DFT results

r2SCAN meta-GGA run on AgGaSi2P4 in #82, carriers: holes, per-atom: 0.1 finished: anisotropic T_c at a doping of 0.1 holes per atom (r2SCAN) = 8.1 K, electron-phonon coupling strength calculated with r2SCAN at a hole concentration of 0.1 per atom = 0.85, ω_log (r2SCAN, 0.1 holes/atom) = 14.0 meV